Simulation summary

In3GaAl3Sb7 [R3m] was studied in GGA-PBEsol, where its formation energy from the elements equals -0.08 eV per atom.